| formula | space group | system | theory | remark | result |
|---|---|---|---|---|---|
| w-aluminium nitride | - | defect pair of a Ga-on-Al substitution and an Al monovacancy, charge -1, spin 1, about C1 symmetry, nucleus: N with 3 Al at 1.80 to 1.82 Å, 3.45 Å from the atom with the most spin | HSE06 | - | ¹⁴N isotropic hyperfine coupling constant 3.41 MHz; axial part b of the ¹⁴N hyperfine interaction (A∥ = a_iso + 2b) 2.24 MHz; ¹⁴N NQCC 0.34 MHz; quadrupole asymmetry parameter 0.75; Voronoi spin population of the atom 0.091 electrons; net s-electron spin within the atom's projector augmented-wave sphere 0.004 electrons |
| h-BN | P63/mmc | Mg on B's site next to Mg on B's site, at the measured lattice, charge -1, spin 1/2, about C1 symmetry, nucleus: N with 1 B at 1.38 Å and 2 Mg at 1.92 to 2.00 Å, with the most spin | r²SCAN on HSE06 geometries | this charge is never the stable one; in a test radical the isotropic part was over 25% off the all-electron value | ¹⁴N isotropic hyperfine coupling constant 51.2 MHz; axial part b of the ¹⁴N hyperfine interaction (A∥ = a_iso + 2b) 38.2 MHz |
| hexagonal gallium(III) nitride | - | defect pair of a Be-on-Ga substitution and an In-on-Ga substitution, charge 0, spin 1/2, about C1 symmetry, nucleus: N with 4 Ga at 1.95 to 1.96 Å, 2.98 Å from the atom with the most spin | r²SCAN on HSE06 geometries | in a test radical the isotropic part was over 25% off the all-electron value | ¹⁴N isotropic hyperfine coupling constant 4.83 MHz; axial part b of the ¹⁴N hyperfine interaction (A∥ = a_iso + 2b) 2.84 MHz |